Task: estimate the r2SCAN with half a core hole result for an O atom (neighbours Ga at 1.83 Å (which has 4 O), Ga at 1.87 Å (4 O), Ga at 1.87 Å (4 O)) in amorphous In-Ga-O with In:Ga = 1:5 (sample 8, generated by quenching, no defect introduced, smeared by 1 eV, energy axis anchored to the peak position measured for ZnO) (remark: not checked against measurements; a learned potential made the glass).
Answer: σ_peak of the O K-edge absorption (single peak) 1.20 Mb